{"compound": "AlInO₃", "space_group": "Cm", "system": "neutral V_In defect (4-fold site), vs. pure elements, 30 atoms/cell", "method": "r2SCAN meta-GGA", "formation energy [eV]": 7.4}
{"compound": "ferroelectric orthorhombic zirconia", "system": "neutral V_O defect (3-fold site), zirconium-rich, 24 atoms/cell", "method": "MACE-MPA-0 (machine-learned potential)", "formation energy [eV]": 0.7}
{"compound": "ordered In₀.₇₅Al₀.₂₅P₀.₂₅As₀.₇₅", "space_group": "P3m1", "system": "neutral V_In defect (site 1 of 3), vs. pure elements, 32 atoms/cell", "method": "PET-OMat-S (machine-learned potential)", "formation energy [eV]": 3.0}
{"compound": "Ga₂CuInO₄", "space_group": "P6̄m2", "system": "neutral Oᵢ defect, vs. pure elements, 32 atoms/cell", "method": "r2SCAN meta-GGA", "remark": "doubtful: it includes the strain energy of another functional's geometry", "formation energy [eV]": -0.5}
{"compound": "WTiCAl", "space_group": "R3m", "system": "neutral V_Ti defect, vs. pure elements, 28 atoms/cell", "method": "RPBE", "remark": "doubtful: it includes the strain energy of another functional's geometry", "formation energy [eV]": 2.8}
{"compound": "CuScSi", "space_group": "P31m", "system": "neutral Cu_Si defect (next to 3 Cu and 6 Sc), vs. pure elements, 27 atoms/cell", "method": "MACE-MPA-0 (machine-learned potential)", "formation energy [eV]": 1.7}
{"compound": "C15 Pt₂Sr", "system": "neutral V_Sr defect, platinum-rich, 24 atoms/cell", "method": "MACE-MPA-0 (machine-learned potential)", "formation energy [eV]": -0.4}
{"compound": "Ti3V2Si3", "space_group": "P63/mcm", "system": "neutral V vacancy, 32-atom cell, from the pure elements", "method": "DFT (PBE)", "remark": "doubtful: it includes the strain energy of another functional's geometry", "formation energy [eV]": 2.7}
{"compound": "V₃Al₃C₄O₄", "space_group": "Pm", "system": "neutral v_V defect (next to 2 C and 3 O), vs. pure elements, 28 atoms/cell", "method": "DFT (PBE)", "formation energy [eV]": 0.6}
{"compound": "pyrite-type PtBi2", "space_group": "Pa-3", "system": "neutral Pt vacancy, 24-atom cell, Bi-rich", "method": "r2SCAN meta-GGA", "remark": "doubtful: it includes the strain energy of another functional's geometry", "formation energy [eV]": 1.1}
{"compound": "ordered Cd₀.₂Hg₀.₈S", "space_group": "I4̄m2", "system": "neutral Cdᵢ defect, vs. pure elements, 30 atoms/cell", "method": "DFT (PBEsol)", "formation energy [eV]": 1.7}
{"compound": "CSi₇", "space_group": "Amm2", "system": "neutral V_C defect, carbon-rich, 32 atoms/cell", "method": "PET-MAD-S 1.6 (machine-learned potential)", "formation energy [eV]": 1.5}
{"compound": "Si₅C", "space_group": "I4̄m2", "system": "neutral Cuᵢ defect, silicon-rich, 30 atoms/cell", "method": "DFT-LDA", "remark": "doubtful: it includes the strain energy of another functional's geometry", "formation energy [eV]": 0.7}
{"compound": "Hf₃SSe₄Te", "space_group": "P3m1", "system": "neutral Se_S defect, vs. pure elements, 36 atoms/cell", "method": "PET-OMAD-S (machine-learned potential)", "remark": "doubtful: it includes the strain energy of another functional's geometry", "formation energy [eV]": 0.4}
{"compound": "LiO (lithium peroxide)", "space_group": "P6̄2m", "system": "neutral Liᵢ defect, lithium-rich, 36 atoms/cell", "method": "revPBE", "formation energy [eV]": 0.3}
{"compound": "PtHfS₂Se₂", "space_group": "Pm", "system": "neutral Pt_S defect (next to 1 Hf and 2 Pt), vs. pure elements, 24 atoms/cell", "method": "SevenNet-0 (machine-learned potential)", "remark": "doubtful: it includes the strain energy of another functional's geometry", "formation energy [eV]": 1.8}
{"compound": "ordered Ga₀.₄Al₀.₆P₀.₆As₀.₄", "space_group": "Imm2", "system": "neutral Ga_As defect, vs. pure elements, 30 atoms/cell", "method": "DFT (PBE)", "formation energy [eV]": 2.9}
{"compound": "WZrS4", "space_group": "P-6m2", "system": "neutral W vacancy, 24-atom cell, from the pure elements", "method": "PBE+D3(BJ)", "formation energy [eV]": 5.9}
{"compound": "SnSSe", "system": "neutral Se_S defect (site 2 of 3) in a sheet, vs. pure elements, 27 atoms/cell", "method": "DFT (PBE)", "remark": "doubtful: it includes the strain energy of another functional's geometry", "formation energy [eV]": 0.1}
{"compound": "Al₅CuMoW", "space_group": "P4/mmm", "system": "neutral V_Cu defect, vs. pure elements, 32 atoms/cell", "method": "PET-OMAD-S (machine-learned potential)", "formation energy [eV]": 1.5}
{"compound": "ordered Cd₀.₆Zn₀.₄S", "space_group": "Cm", "system": "neutral Hᵢ defect, vs. pure elements, 30 atoms/cell", "method": "WC", "remark": "doubtful: it includes the strain energy of another functional's geometry", "formation energy [eV]": 1.9}
{"compound": "NbZrCN", "space_group": "P4/mmm", "system": "neutral V_Zr defect, +3.6% biaxial strain in the (001) plane of the ordered structure, 32-atom supercell, referenced to the pure elements", "method": "optB88-vdW", "remark": "doubtful: it includes the strain energy of another functional's geometry", "formation energy [eV]": 4.3}
{"compound": "alpha-Ga₄GeO₈", "system": "neutral Hᵢ defect, vs. pure elements, 26 atoms/cell", "method": "DFT (PBEsol)", "formation energy [eV]": 1.1}
{"compound": "AlH₃ (aluminum hydride)", "space_group": "Fd3̄m", "system": "neutral V_H defect, aluminum-rich, 64 atoms/cell", "method": "DFT (PBEsol)", "remark": "doubtful: it includes the strain energy of another functional's geometry", "formation energy [eV]": 1.3}
{"compound": "ordered W₀.₅Mo₀.₅Al₅", "space_group": "P312", "system": "neutral V_Al defect (site 3 of 5), vs. pure elements, 36 atoms/cell", "method": "PET-MAD-S 1.6 (machine-learned potential)", "formation energy [eV]": 1.7}
{"compound": "Hf2Nb2C2PN", "space_group": "I4/mmm", "system": "neutral P vacancy, 32-atom cell, from the pure elements", "method": "DFT (PBE)", "remark": "doubtful: it includes the strain energy of another functional's geometry", "formation energy [eV]": -0.6}
{"compound": "TiHf₂CN₂", "space_group": "P3m1", "system": "neutral V_N defect (next to 6 Hf), vs. pure elements, 24 atoms/cell", "method": "DFT (PBEsol)", "formation energy [eV]": 3.7}
{"compound": "ordered Cd₀.₅Zn₀.₅O", "space_group": "P4̄m2", "system": "neutral Zn_Cd defect, vs. pure elements, 32 atoms/cell", "method": "PBE+D3(BJ)", "remark": "doubtful: it includes the strain energy of another functional's geometry", "formation energy [eV]": -1.3}
{"compound": "ReWNbS₆", "system": "neutral V_S defect (next to 2 Nb and 1 W) in a sheet, vs. pure elements, 27 atoms/cell", "method": "DFT (PBE)", "formation energy [eV]": 2.7}
{"compound": "Pd2Si", "space_group": "I4/mmm", "system": "neutral Pd vacancy, under +1.5% of biaxial strain in the (001) plane, 24-atom cell, Si-rich", "method": "DFT-LDA", "remark": "doubtful: it includes the strain energy of another functional's geometry", "formation energy [eV]": 1.2}
{"compound": "SnZrS₃Se", "space_group": "P3m1", "system": "neutral V_Se defect, vs. pure elements, 24 atoms/cell", "method": "r2SCAN+D3(BJ)", "formation energy [eV]": 1.7}
{"compound": "InAlSe3", "space_group": "R3c", "system": "neutral In vacancy, 30-atom cell, from the pure elements", "method": "r2SCAN meta-GGA", "remark": "doubtful: it includes the strain energy of another functional's geometry", "formation energy [eV]": 4.6}